With r²SCAN+rVV10, we obtain for ZnRuSb₆ (space group C2/m) a density of states at the Fermi energy of 0.47 per eV per atom.

With r²SCAN+rVV10, we obtain for MnCsSb (space group P4/nmm) an occupation n_5p per Cs atom of 5.9, a centroid of the occupied Cs 5p PDOS (E_VBM = 0) of -9.81 eV, an occupation n_3d per Mn atom of 5.4, a centroid of the occupied Mn 3d PDOS (E_VBM = 0) of -3.14 eV, an occupation n_5s per Sb atom of 1.7 and a centroid of the occupied Sb 5s PDOS (E_VBM = 0) of -8.74 eV.

Calculations on CaGaAl (space group Pnma) with DFT-r2SCAN yield a Fermi-level DOS projected onto Ca 3d orbitals (per eV per Ca atom) of 0.25, a Fermi-level DOS projected onto Ga 4s orbitals (per eV per Ga atom) of 0.043, a Fermi-level DOS projected onto Ga 4p orbitals (per eV per Ga atom) of 0.18 and a Fermi-level DOS projected onto Al 3p orbitals (per eV per Al atom) of 0.14.

Calculations on Ga₄In₃Zn₂ (space group C2/m) with DFT-r2SCAN yield a mean atomic volume of 20.6 Å³ per atom.

With DFT-r2SCAN, we obtain for K2NaCoH6 (space group Fm-3m) a calculated bandgap energy of 2.04 eV.

With DFT-r2SCAN, we obtain for Zr2MoGa (space group P4/mmm) a volume-specific absorption cross-section σ_abs/V of a small sphere in H₂O (400–700 nm) of 9.2 μm²/μm³ and a volume-specific absorption cross-section σ_abs/V of a small sphere in H₂O (700–1350 nm) of 4.7 μm²/μm³.

Calculations on TiPO4 (space group Pnma) with r²SCAN+U yield an occupation n_3d per Ti atom of 2.1, a centroid of the occupied Ti 3d PDOS (E_VBM = 0) of -3.07 eV, an occupation n_3p per P atom of 1.0, a centroid of the occupied P 3p PDOS (E_VBM = 0) of -7.48 eV, an occupation n_2p per O atom of 5.0 and a centroid of the occupied O 2p PDOS (E_VBM = 0) of -5.18 eV.

With DFT-r2SCAN, we obtain for Sn₂Rh₄Ni₂B (space group I4/mmm) a spectral width of the hyperbolic regime of 0.00 eV and an avg. Im ε_inter for λ from 800 to 2500 nm of 55.